Relaxed structures from a DFT study of interstitial O near the interface of SiO2 on the polar faces of Al0.25Ga0.75N

They can include metastable forms and reference structures, such as a clean host or a free molecule. Learned potentials proposed many of the starting structures, and made any amorphous part.

A periodic cell (Al40Ga118H12N150O147Si66), relaxed in HSE06:
533
Lattice="11.0371 11.4701 0 -11.9201 11.4701 0 0.8757 -0.6175 24.9292" pbc="T T T"
N 2.267 8.838 0.389
N -2.982 7.173 0.493
N -9.175 8.835 0.457
N 4.637 11.106 0.526
N -3.405 18.633 0.464
N -6.854 11.058 0.601
N -2.072 4.154 0.693
N 3.283 5.705 0.688
N 0.166 6.445 0.704
N -6.055 7.928 0.7
N 5.428 7.929 0.684
N -2.515 15.621 0.688
N -5.665 16.337 0.715
N 2.856 17.183 0.73
N -0.272 17.908 0.717
N 7.793 10.343 0.818
N 5.801 16.358 0.754
N -1.101 1.131 0.936
N 1.036 3.39 0.858
N -0.727 9.561 0.851
N -3.694 10.315 0.856
N -10.033 11.882 0.878
N 1.443 11.876 0.863
N -1.548 12.599 0.94
N -4.691 13.364 0.878
N 6.787 13.372 0.873
N 0.595 14.858 0.862
N -1.162 21.032 0.852
N -7.784 14.161 0.959
N 3.693 14.168 0.955
Ga 4.051 9.352 1.074
Ga -1.182 7.709 1.238
Ga 7.269 8.523 1.231
Ga -7.383 9.295 1.226
Ga -3.887 16.872 1.244
Ga -1.613 19.177 1.236
Ga -0.32 4.699 1.342
Ga -3.447 5.403 1.256
Al 5.016 6.126 1.305
Ga 1.927 7.034 1.254
Ga -4.256 8.505 1.314
Al -10.421 10.062 1.288
Al 1.047 10.062 1.287
Ga 6.349 11.552 1.347
Ga -8.171 12.314 1.325
Ga 3.306 12.322 1.308
Ga -0.764 16.162 1.347
Ga 1.486 18.499 1.276
Ga -2.463 2.39 1.412
Ga 2.789 3.971 1.429
Al -1.993 10.852 1.446
Al 9.49 10.856 1.44
Ga -5.126 11.547 1.361
Ga -2.906 13.86 1.415
Ga 2.347 15.441 1.435
Al 4.581 17.638 1.384
Al 0.596 1.652 1.466
Al 0.153 13.118 1.463
Ga -6.007 14.63 1.5
Ga 5.469 14.636 1.507
N 4.029 9.301 3.012
N -3.44 5.446 3.244
N 5.011 6.196 3.198
N 1.987 7.018 3.248
N -1.199 7.717 3.216
N 7.185 8.481 3.175
N -7.37 9.225 3.227
N 1.092 9.983 3.202
N -3.885 16.919 3.237
N -1.644 19.187 3.214
N 0.662 21.452 3.206
N 0.628 1.644 3.328
N -0.304 4.693 3.287
N -4.316 8.48 3.262
N -2.037 10.793 3.317
N 9.438 10.788 3.313
N 6.327 11.543 3.299
N -5.146 11.556 3.309
N -8.191 12.326 3.295
N 3.284 12.331 3.282
N 0.186 13.112 3.325
N -0.751 16.159 3.291
N 4.568 17.685 3.283
N 1.534 18.483 3.261
N 2.814 4.006 3.364
Al 5.379 8.029 3.415
N -2.945 13.876 3.356
N 8.532 13.871 3.354
N -6.008 14.677 3.411
N 5.471 14.67 3.417
N 2.367 15.468 3.367
Ga 1.035 3.44 3.946
Ga -2.083 4.207 3.926
Al 3.281 5.762 3.905
Ga 0.177 6.485 3.876
Ga -2.96 7.218 3.896
Al -6.052 7.985 3.868
Al 2.402 8.772 3.865
Ga -0.696 9.5 3.866
Ga -3.818 10.271 3.919
Ga 7.648 10.254 3.911
Ga -6.904 11.019 3.923
Ga 4.559 11.001 3.905
Ga -9.968 11.797 3.879
Ga 1.511 11.796 3.878
Ga -1.594 12.592 3.931
Ga 9.882 12.589 3.929
Ga -7.795 14.129 3.949
Ga 3.68 14.122 3.949
Ga 0.59 14.905 3.949
Ga -2.529 15.68 3.929
Al 5.883 16.441 3.923
Al -5.6 16.451 3.912
Al 2.824 17.218 3.913
Ga -0.274 17.949 3.876
Ga -3.412 18.692 3.884
Al 1.945 20.228 3.886
Ga -1.139 20.968 3.863
Ga -4.708 13.342 3.97
Ga 6.767 13.331 3.97
O 4.99 8.422 5.061
N 3.256 5.759 5.816
N -2.95 7.242 5.848
N -6.06 8.023 5.779
N 2.387 8.751 5.818
N -0.709 9.512 5.813
N -9.98 11.809 5.824
N 1.496 11.811 5.825
N -5.586 16.418 5.816
N 5.889 16.438 5.817
N 2.798 17.226 5.814
N -3.37 18.708 5.845
N 1.965 20.208 5.813
N -1.142 20.98 5.813
N 0.999 3.444 5.877
N -2.032 4.211 5.872
N 0.198 6.451 5.85
N -3.855 10.303 5.875
N 7.622 10.288 5.876
N -6.88 11.006 5.887
N 4.587 11.02 5.889
N -1.6 12.581 5.865
N 9.879 12.579 5.863
N -4.722 13.297 5.904
N 6.752 13.297 5.905
N -7.803 14.118 5.889
N 3.673 14.122 5.888
N 0.555 14.913 5.879
N -2.477 15.684 5.876
N -0.243 17.916 5.85
N 5.508 7.934 6.31
Al 1.94 6.992 6.426
Al -7.332 9.251 6.449
Ga -2.048 10.779 6.447
Ga 9.435 10.782 6.447
Al 1.495 18.45 6.422
Ga 0.618 1.622 6.468
Ga 2.78 3.957 6.457
Al -0.291 4.697 6.452
Ga -3.395 5.46 6.514
Ga -1.169 7.742 6.458
Ga -4.299 8.502 6.494
Al 4.122 9.273 6.495
Ga 1.05 10.032 6.459
Al -5.152 11.549 6.483
Al 6.316 11.545 6.488
Ga -8.22 12.309 6.479
Ga 3.256 12.316 6.484
Ga 0.177 13.09 6.471
Ga -2.934 13.865 6.457
Ga 8.54 13.864 6.455
Ga -6.013 14.635 6.49
Ga 5.457 14.651 6.487
Ga 2.341 15.429 6.455
Al -0.733 16.164 6.454
Ga -3.837 16.931 6.524
Ga 4.576 17.714 6.499
Ga -1.593 19.205 6.46
Ga 0.617 21.502 6.453
Ga 5.009 6.12 6.616
Ga 7.301 8.513 6.611
N -0.292 4.666 8.335
N 1.938 6.961 8.333
N -0.736 16.137 8.338
N 1.493 18.431 8.325
N 0.65 1.576 8.411
N 2.811 3.919 8.395
N -1.199 7.769 8.405
N -7.297 9.229 8.362
N 4.147 9.264 8.428
N -10.412 10.092 8.418
N 1.056 10.097 8.427
N -2.043 10.767 8.383
N 9.438 10.766 8.386
N -5.159 11.574 8.379
N 6.318 11.571 8.389
N -8.247 12.355 8.434
N 3.226 12.364 8.44
N 0.207 13.048 8.415
N -2.942 13.854 8.376
N 8.537 13.852 8.374
N -6.049 14.693 8.447
N 5.426 14.696 8.442
N 2.369 15.392 8.39
N -1.638 19.237 8.411
N -3.44 5.441 8.466
N -4.342 8.478 8.459
N -3.885 16.914 8.482
N 4.623 17.715 8.492
N 5.059 6.209 8.584
N 7.173 8.483 8.551
Ga 0.123 6.463 8.936
Ga 2.366 8.764 8.941
Al -7.801 14.147 8.943
Al 3.674 14.15 8.94
Ga -0.317 17.93 8.939
Ga 1.943 20.231 8.909
Ga 1.032 3.388 9.033
Ga -2.06 4.163 9.013
Ga -3.82 10.279 8.997
Ga 7.665 10.297 9.039
Ga -6.916 11.039 9.019
Ga 4.554 11.055 9.05
Al -9.965 11.838 9.04
Al 1.512 11.84 9.046
Ga -1.61 12.57 8.969
Ga 9.87 12.571 8.969
Ga -4.709 13.373 9.024
Ga 6.767 13.377 9.021
Ga 0.592 14.859 9.033
Ga -2.502 15.632 9.02
Ga 2.84 17.154 9.026
Ga 3.263 5.676 9.072
Ga -2.962 7.237 9.099
Al -6.053 8.005 9.145
Ga -0.706 9.538 9.074
Al 5.882 16.42 9.132
Ga -1.142 21.006 9.076
Al 5.417 8.015 9.16
Al -5.589 16.404 9.179
Ga -3.385 18.697 9.151
N -7.831 14.195 10.781
N 3.645 14.198 10.777
N 1.92 20.158 10.845
N -2.045 4.103 10.923
N 0.151 6.484 10.859
N 2.346 8.681 10.877
N -3.785 10.289 10.914
N 7.698 10.302 10.95
N -1.62 12.585 10.872
N 9.86 12.585 10.871
N -2.484 15.573 10.931
N -0.282 17.955 10.863
N 0.99 3.306 10.978
N -2.944 7.241 11.04
N -6.947 11.02 11.008
N 4.532 11.031 11.037
N -9.931 11.855 10.99
N 1.548 11.857 10.998
N -4.663 13.38 10.972
N 6.815 13.386 10.971
N 0.552 14.778 10.978
N 2.765 17.194 11.009
N 3.19 5.717 11.051
N -6.134 8.078 11.137
N -0.656 9.579 11.073
N -5.598 16.39 11.13
N 5.875 16.403 11.094
N -3.373 18.705 11.085
N -1.092 21.049 11.075
Al 1.864 6.95 11.204
N 5.342 8.079 11.161
Al 1.438 18.423 11.165
Al 0.547 1.537 11.549
Ga -0.283 4.67 11.516
Ga -2.048 10.831 11.534
Ga -5.126 11.579 11.514
Ga 6.351 11.592 11.54
Ga -8.123 12.463 11.477
Ga 3.355 12.473 11.496
Al -2.896 13.836 11.549
Al 8.583 13.838 11.545
Ga -0.72 16.14 11.52
Al -7.535 9.331 11.648
Ga -10.302 10.047 11.558
Ga 1.168 10.052 11.571
Ga 9.44 10.835 11.551
Al 0.106 13.008 11.55
Ga -6.097 14.542 11.592
Ga 5.38 14.554 11.571
Ga 2.307 15.363 11.643
Ga 2.743 3.88 11.662
Ga -3.315 5.406 11.657
Ga -1.15 7.737 11.731
Ga -4.259 8.54 11.676
Ga 7.219 8.543 11.696
Al 3.939 9.335 11.662
Ga -3.753 16.867 11.687
Ga 4.973 6.216 11.811
Ga 4.533 17.687 11.793
Ga -1.574 19.208 11.753
O -6.838 13.463 13.041
O 4.64 13.469 13.031
O -8.783 9.722 13.102
O 2.688 9.735 13.119
O 0.235 0.94 13.163
H 2.785 3.735 13.182
H -0.935 7.848 13.25
O -0.206 12.414 13.165
O -2.601 13.603 13.24
O 8.881 13.605 13.235
H 2.356 15.258 13.167
O -0.093 5.148 13.252
O -4.984 11.396 13.283
O 6.503 11.419 13.308
O -0.536 16.608 13.257
H -1.334 19.333 13.267
O -2.778 5.254 13.372
O -3.949 8.918 13.443
O -3.221 16.697 13.397
O 7.524 8.928 13.463
O 4.98 6.054 13.639
O 4.529 17.527 13.621
O -2.397 11.041 13.718
O 9.086 11.045 13.734
Si -1.62 12.549 13.945
Si 9.861 12.554 13.947
Si -3.978 10.408 14.028
Si 7.5 10.419 14.047
Si -1.392 5.239 14.184
Si -1.829 16.695 14.197
Si -6.709 13.744 14.649
Si 4.768 13.746 14.641
O 3.269 7.695 14.657
Si -8.469 9.278 14.683
Si 3.006 9.277 14.692
O 2.83 19.167 14.661
O -5.537 14.886 14.786
O 5.941 14.885 14.783
O 4.391 10.043 14.932
O -7.087 10.051 14.922
Si 4.138 6.357 14.975
Si 3.694 17.824 14.965
O 3.292 14.184 15.137
O -1.306 4.005 15.218
O 3.001 5.222 15.242
O -1.388 6.55 15.171
O -8.181 14.18 15.157
O -1.74 15.468 15.235
O 2.552 16.692 15.232
O -1.826 18.013 15.174
O -0.84 1.462 15.478
O -1.284 12.92 15.479
O -4.552 10.474 15.55
O 6.921 10.483 15.568
O -6.298 12.486 15.561
O 5.166 12.489 15.559
O 1.164 3.229 15.687
O 0.724 14.686 15.696
Si 2.695 3.744 15.824
O 1.875 9.55 15.816
O -9.598 9.563 15.805
Si 2.253 15.213 15.816
O -3.725 5.582 15.894
Si -6.094 10.918 15.853
Si 5.375 10.922 15.861
O -4.17 17.057 15.9
Si -0.402 2.952 16.005
Si -0.841 14.406 16.014
Si -4.795 15.543 16.076
Si 6.685 15.539 16.073
O -6.434 6.559 16.332
O 5.041 6.569 16.346
Si -2.532 6.66 16.288
Si -2.972 18.131 16.288
O -2.845 8.254 16.528
O 8.643 8.258 16.523
O -0.569 9.647 16.645
O -1 21.123 16.641
O -3.775 14.483 16.742
O 7.706 14.478 16.736
Si 0.958 9.39 17.158
O -5.987 15.734 17.16
O 5.498 15.73 17.161
Si 0.528 20.869 17.151
Si 9.476 9.387 17.348
O 2.976 3.787 17.393
Si -2.012 9.384 17.355
O -6.567 10.57 17.35
O 4.892 10.582 17.356
O 2.553 15.258 17.38
O -0.849 3.051 17.57
O -2.876 10.732 17.637
O 8.617 10.737 17.629
O -1.29 14.501 17.578
Si 5.588 5.757 17.674
O -2.013 6.168 17.741
Si 5.15 17.226 17.667
O -2.456 17.639 17.741
O 1.069 7.934 17.908
O 0.646 19.412 17.898
Si -2.402 2.961 18.072
Si -2.845 14.427 18.077
O -10.047 10.541 18.225
O 1.419 10.538 18.225
O -4.558 6.274 18.491
O 6.918 6.27 18.499
O 4.388 5.628 18.737
Si 2.689 16.08 18.739
O 3.95 17.101 18.73
Si 3.128 4.606 18.752
O -2.036 20.38 18.844
Si -3.049 5.771 18.92
O -1.602 8.91 18.851
Si -6.542 11.01 18.904
Si 4.937 11.016 18.91
O -3.047 13.051 18.874
O 8.444 13.053 18.868
O 1.385 17.012 18.948
Si -3.491 17.24 18.921
O 1.824 5.537 18.972
Si -3.449 11.502 18.966
Si 8.036 11.505 18.956
O -2.892 4.159 19.063
O -7.429 12.358 19.103
O 4.052 12.362 19.125
O -3.329 15.629 19.067
O -5.019 11.394 19.188
O 6.465 11.397 19.17
Si 1.377 7.062 19.267
Si 0.947 18.536 19.255
Si 1.24 11.095 19.749
O 3.389 3.424 19.81
O -7.032 9.729 19.787
O 4.456 9.726 19.79
Si -10.233 11.091 19.752
O 2.934 14.901 19.802
O 2.111 1.164 19.966
O 2.607 7.808 19.998
O 1.659 12.642 19.957
O 2.175 19.27 20.001
Si -8.329 13.316 20.07
Si 3.138 13.326 20.073
Si -1.523 9.837 20.185
Si 9.959 9.842 20.176
O -0.287 10.865 20.182
O 11.192 10.872 20.171
O -0.338 18.365 20.247
O -2.573 6.491 20.279
O 0.095 6.888 20.264
O -2.815 10.782 20.272
O 8.664 10.781 20.263
O -3.01 17.965 20.276
Si -8.209 9.095 20.709
Si 3.267 9.101 20.702
O -9.343 10.243 20.796
O 2.146 10.258 20.787
Si -1.726 18.597 21.033
Si -1.295 7.121 21.051
O -1.435 8.713 21.321
O -1.871 20.187 21.312
O -7.567 13.349 21.489
O 3.887 13.381 21.498
O -6.132 11.202 22.102
O 5.349 11.242 22.069
O -7.84 8.648 22.233
O 3.62 8.652 22.23
O -1.805 17.931 22.539
O -1.389 6.457 22.558
Si -6.668 12.622 22.591
Si 4.794 12.645 22.588
O 5.359 4.176 23.221
O 1.511 7.326 23.223
O -5.33 8.634 23.18
O 6.147 8.652 23.186
O 4.924 15.68 23.233
O 0.001 4.285 23.296
O 2.76 4.733 23.302
O -0.435 15.755 23.296
O 1.125 18.782 23.264
O -1.259 1.919 23.391
O -2.694 4.097 23.396
O -4.077 6.255 23.41
O -5.468 13.399 23.359
O -1.712 13.389 23.386
O 5.987 13.418 23.373
O -3.127 15.576 23.374
O 2.326 16.172 23.354
O -4.502 17.734 23.379
O 1.565 0.878 23.522
O 4.712 6.599 23.524
Si 2.651 8.396 23.525
Ga -5.453 10.371 23.54
Ga 6.057 10.41 23.489
O 7.805 10.91 23.517
O 1.103 12.37 23.528
O -2.742 8.328 23.579
O 8.753 8.326 23.576
O 1.982 9.886 23.642
O -1.14 10.348 23.64
O 10.372 10.345 23.619
O -3.711 10.902 23.59
O 4.237 18.087 23.561
Si 2.272 19.846 23.557
Ga 1.194 5.581 23.673
Si -2.521 6.743 23.683
O -9.444 9.864 23.684
O -7.782 12.133 23.741
O 3.68 12.132 23.724
Ga -4.888 15.167 23.702
Ga 6.581 15.189 23.732
Ga 0.766 17.039 23.691
Si -2.943 18.206 23.656
Si -1.263 3.462 23.806
Si 4.212 5.074 23.816
Si 6.169 7.236 23.827
Si -1.702 14.932 23.799
Ga -0.181 0.593 23.884
Si -5.324 7.234 23.855
Ga -0.64 12.061 23.89
Si 3.773 16.55 23.859
Si -2.609 9.851 24.018
Si 8.894 9.863 23.98
Si -9.186 11.415 24.05
Si 2.273 11.424 24.035
H 1.938 2.747 24.764
H 0.089 9.045 24.762
H -3.849 12.712 24.784
H 7.627 12.729 24.779
H 1.498 14.219 24.768
H -0.338 20.514 24.762
H -6.823 13.576 24.875
H 4.665 13.588 24.871
